compound	space group	system	theory	remark	result
Hg1 P1 Sb1 Sn3(010) surface	P2<sub>1</sub>/m, No. 11	thickness t = 6.0 Å	PBEsol	-	mean nearest-neighbour distance 2.764 Å; separation of the film's two opposite outermost atomic planes 4.954 Å; smallest interatomic separation 2.578 Å
CaLaCo4Ge4	P4/mmm	(101) surface, 11.1 Å film	r2SCAN	-	mean nearest-neighbour distance 2.402 Å; separation of the film's two opposite outermost atomic planes 10.31 Å; smallest interatomic separation 2.167 Å
Rh1 Sc4 Zr1(110) surface	C2/m, No. 12	thickness t = 6.3 Å	r2SCAN	-	mean nearest-neighbour distance 2.644 Å; separation of the film's two opposite outermost atomic planes 5.562 Å; smallest interatomic separation 2.525 Å
In1 Ru2 Ta1(110) surface	P4/mmm, No. 123	thickness t = 4.5 Å	r2SCAN	-	mean nearest-neighbour distance 2.585 Å; separation of the film's two opposite outermost atomic planes 2.760 Å; smallest interatomic separation 2.496 Å
I2 Rb1 Tl1(11-20) surface	R3m, No. 160	thickness t = 7.4 Å	HSE06	-	mean nearest-neighbour distance 3.440 Å; separation of the film's two opposite outermost atomic planes 5.023 Å; smallest interatomic separation 3.365 Å
La4 O1 Sn2(100) surface	I4/mmm, No. 139	thickness t = 9.6 Å	r2SCAN	-	mean nearest-neighbour distance 2.844 Å; separation of the film's two opposite outermost atomic planes 8.189 Å; smallest interatomic separation 2.338 Å
As4 Ga1 In3(11-20) surface	P3m1, No. 156	thickness t = 10.5 Å	r2SCAN	-	mean nearest-neighbour distance 2.555 Å; separation of the film's two opposite outermost atomic planes 9.107 Å; smallest interatomic separation 2.401 Å
Hg1 Si1 Te4 Tl2(001) surface	I-42m, No. 121	thickness t = 14.0 Å	PBEsol	-	mean nearest-neighbour distance 2.803 Å; separation of the film's two opposite outermost atomic planes 12.87 Å; smallest interatomic separation 2.491 Å
Ge2 Sr1 Zn2(100) surface	P4/nmm, No. 129	thickness t = 8.7 Å	r2SCAN	-	mean nearest-neighbour distance 2.687 Å; separation of the film's two opposite outermost atomic planes 6.870 Å; smallest interatomic separation 2.460 Å
Mg1 N4 Zr3(100) surface	I4/mmm, No. 139	thickness t = 9.0 Å	r2SCAN	-	mean nearest-neighbour distance 2.187 Å; separation of the film's two opposite outermost atomic planes 6.873 Å; smallest interatomic separation 2.068 Å
Sc2InN3	Cmcm	(001) surface, 9.1 Å film	HSE06	-	mean nearest-neighbour distance 2.203 Å; separation of the film's two opposite outermost atomic planes 6.922 Å; smallest interatomic separation 2.168 Å
Cr1 Ga1 Ru1 V1(110) surface	F-43m, No. 216	thickness t = 6.3 Å	PBEsol	doubtful	mean nearest-neighbour distance 2.472 Å; separation of the film's two opposite outermost atomic planes 4.690 Å; smallest interatomic separation 2.345 Å
Al1 Pb2 Ti5(101) surface	I4/mcm, No. 140	thickness t = 4.6 Å	r2SCAN	-	mean nearest-neighbour distance 2.728 Å; separation of the film's two opposite outermost atomic planes 3.565 Å; smallest interatomic separation 2.596 Å
Ag2 Sn1 Zn2(100) surface	P4/mbm, No. 127	thickness t = 3.9 Å	PBEsol	-	mean nearest-neighbour distance 2.726 Å; separation of the film's two opposite outermost atomic planes 2.362 Å; smallest interatomic separation 2.697 Å
ZrInSeS	R3m	(11-20) surface, 5.4 Å film	r2SCAN	-	mean nearest-neighbour distance 2.592 Å; separation of the film's two opposite outermost atomic planes 4.159 Å; smallest interatomic separation 2.469 Å
Al1 Ba1 Ga1 Te4	-	film, in (100) orientation,, about 8 Å thick, orientation given in the ordered crystal's axes, with selenium in place of the outermost tellurium	PBEsol	-	mean nearest-neighbour distance 2.643 Å; vertical distance between the top and bottom atoms 6.628 Å; nearest-neighbour distance from a substitution site to the rest of the slab 2.427 Å
Cu2 Pd2 Sn1(100) surface	C2/m, No. 12	thickness t = 12.6 Å	r2SCAN	-	mean nearest-neighbour distance 2.547 Å; separation of the film's two opposite outermost atomic planes 11.20 Å; smallest interatomic separation 2.376 Å
Ba2 Bi1 Fe1 O6(110) surface	Fm-3m, No. 225	thickness t = 5.8 Å	r2SCAN	not the ground state	mean nearest-neighbour distance 1.997 Å; separation of the film's two opposite outermost atomic planes 5.317 Å; smallest interatomic separation 1.651 Å
Ge1 K2 Mg1 Se4(100) surface	I-42m, No. 121	thickness t = 11.9 Å	HSE06	-	mean nearest-neighbour distance 2.643 Å; separation of the film's two opposite outermost atomic planes 10.76 Å; smallest interatomic separation 2.365 Å
Co2PtNi2	C2/m	(001) surface, 12.1 Å film	PBEsol	-	mean nearest-neighbour distance 2.432 Å; separation of the film's two opposite outermost atomic planes 10.96 Å; smallest interatomic separation 2.370 Å
Hg1 Mg1 Te4 Zn2(11-20) surface	P3m1, No. 156	thickness t = 11.0 Å	HSE06	-	mean nearest-neighbour distance 2.668 Å; separation of the film's two opposite outermost atomic planes 9.598 Å; smallest interatomic separation 2.580 Å
Bi1 La3 N1 P1(010) surface	P2<sub>1</sub>/m, No. 11	thickness t = 6.5 Å	r2SCAN	-	mean nearest-neighbour distance 2.566 Å; separation of the film's two opposite outermost atomic planes 4.554 Å; smallest interatomic separation 2.136 Å
Mg1 Na1 O2 Rb1(001) surface	C2/c, No. 15	thickness t = 9.3 Å	HSE06	-	mean nearest-neighbour distance 2.169 Å; separation of the film's two opposite outermost atomic planes 8.218 Å; smallest interatomic separation 1.848 Å
Ag1 Sc1 Se2(10-10) surface	P-3m1, No. 164	thickness t = 16.7 Å	HSE06	-	mean nearest-neighbour distance 2.707 Å; separation of the film's two opposite outermost atomic planes 15.68 Å; smallest interatomic separation 2.603 Å
Bi2 Ir1(001) surface	C2/m, No. 12	thickness t = 5.8 Å	PBEsol	doubtful: the cells may differ in a second way, such as a distortion that only some of them made, so their differences needn't come from the stated change	mean nearest-neighbour distance 2.694 Å; separation of the film's two opposite outermost atomic planes 3.710 Å; smallest interatomic separation 2.691 Å
BaNi3P2	C2/m	(100) surface, 6.6 Å film	r2SCAN	-	mean nearest-neighbour distance 2.377 Å; separation of the film's two opposite outermost atomic planes 4.504 Å; smallest interatomic separation 2.184 Å
Au3 Hf2(100) surface	P4/nmm, No. 129	thickness t = 5.3 Å	r2SCAN	-	mean nearest-neighbour distance 2.786 Å; separation of the film's two opposite outermost atomic planes 3.499 Å; smallest interatomic separation 2.762 Å
O3 V1 Zn1(001) surface	P-1, No. 2	thickness t = 5.0 Å	HSE06	-	mean nearest-neighbour distance 1.796 Å; separation of the film's two opposite outermost atomic planes 3.594 Å; smallest interatomic separation 1.659 Å
Pd1 Rh2(100) surface	I4/mmm, No. 139	thickness t = 6.7 Å	r2SCAN	-	mean nearest-neighbour distance 2.603 Å; separation of the film's two opposite outermost atomic planes 5.356 Å; smallest interatomic separation 2.567 Å
Co1 Ni6 Pt5(001) surface	Immm, No. 71	thickness t = 5.6 Å	r2SCAN	-	mean nearest-neighbour distance 2.521 Å; separation of the film's two opposite outermost atomic planes 3.762 Å; smallest interatomic separation 2.480 Å
Ag2 Pd3 Sn1(010) surface	C2/m, No. 12	thickness t = 6.2 Å	r2SCAN	-	mean nearest-neighbour distance 2.735 Å; separation of the film's two opposite outermost atomic planes 4.380 Å; smallest interatomic separation 2.653 Å
Ga2 Os1(001) surface	Fddd, No. 70	thickness t = 4.3 Å	r2SCAN	-	mean nearest-neighbour distance 2.566 Å; separation of the film's two opposite outermost atomic planes 2.339 Å; smallest interatomic separation 2.566 Å